Calculated properties

MgSc2Al (Fm-3m) | MS2 | DOS near EF (about ±0.2 eV): 0.587 states/eV per atom | ⟨vF⟩: 3.553 10⁵ m/s
TiMoCN (Pmm2) | PBEsol | DOS near EF (about ±0.2 eV): 0.674 states/eV per atom | ⟨vF⟩: 2.497 10⁵ m/s | GH: 184.5 GPa | VRH-averaged elastic modulus E: 460.6 GPa | intraband plasma frequency ωp (isotropic average): 3.817 eV | bulk resistivity × MFP, directional mean: 10.32 10⁻¹⁶ Ω m²
Al5Si (P-62m) | rev-vdW-DF2 | DOS near EF (about ±0.2 eV): 0.468 states/eV per atom
Nb4InC2S (P-6m2) | HSE06 | DOS near EF (about ±0.2 eV): 0.299 states/eV per atom